Si(100)-(2×1):H with one H per dimer atom, etch step (*Si)2(*SiH)Si• + CCl4(g) → (*Si)2(*SiH)SiCl + CCl3(g) (the dangling bond taking Cl from CCl4), 1.18 nm² cell by r2SCAN+rVV10 => change in the cell's outward dipole (after the step, with any gaseous product gone, from the surface before the step) -0.12 e Å